## Ti₃RuRh₂ (P4/mmm)
DFT-r2SCAN results
lattice parameter along the a axis: 3.111 Å
unit-cell parameter c: 9.063 Å
mass per unit volume: 8.529 g/cc
average nearest-neighbor distance: 2.658 Å

## PdIn (Pm-3m), +1.5% uniaxial strain along [111]
LAK results
calculated E_g: 0.0 eV
observed: unstrained PdIn (B2, Pm-3m): band gap = 0 eV (a metal, no gap)